formula; system; functional; remark; integrated IR absorption intensity per cell, polarised along the surface normal [km/mol]
alpha-cristobalite SiO2 (101) surface carrying 4.9 × 10¹⁴ single silanols/cm²; band of the Si-O stretch of OH bonded to Ir and Si (one mode per cell) at the reacting site after the step O-H* + Ir(EtCp)(cod) → O-Ir(cod)* + EtCpH (cod = 1,5-cyclooctadiene), 1.6 nm² cell; DFT (PBEsol); "not checked against measurements; another conformer than in r2SCAN+rVV10; the product may have lower forms"; 76